First-principles data

[harmonic transition-state theory on RPBE//rev-vdW-DF2] decomposition of surface-bound SiH4 to surface-bound SiH3 and H on Ru(0001) with 11.8 coadsorbed Si atoms per nm², 1.02 nm² of surface per periodic cell (remark: an adsorbed state may be short-lived; the layer has a lower arrangement that the search missed; the reactant is unbound in this method, so this means little): 200 °C forward rate constant, log10(k/s⁻¹) = 9.0, 300 °C forward rate constant, log10(k/s⁻¹) = 9.4, 400 °C forward rate constant, log10(k/s⁻¹) = 9.7
[harmonic transition-state theory on rev-vdW-DF2] CHCO* dissociation to CHC* + O* at the (111) surface of molybdenum (remark: this method missed its lab check on barriers): 200 °C forward rate constant, log10(k/s⁻¹) = 5.3, 300 °C forward rate constant, log10(k/s⁻¹) = 6.7, 400 °C forward rate constant, log10(k/s⁻¹) = 7.7, log10 of the reverse reaction rate per site in s⁻¹ at unit coverages and 300 °C = -3.3